Simulation summary

* orthorhombic Tl<sub>3</sub>VSe<sub>2</sub>S<sub>2</sub> [Fmm2]: DFT (PBEsol) alloy formation enthalpy from the I-43m parent compounds Tl<sub>3</sub>VSe<sub>4</sub> and Tl<sub>3</sub>VS<sub>4</sub> -1.874 meV atom⁻¹
* rhombohedral Tl<sub>3</sub>VSe<sub>3</sub>S [R3m]: DFT-LDA (remark: doubtful: it includes the strain energy of another functional's geometry) alloy formation enthalpy from the I-43m parent compounds Tl<sub>3</sub>VSe<sub>4</sub> and Tl<sub>3</sub>VS<sub>4</sub> -1.378 meV atom⁻¹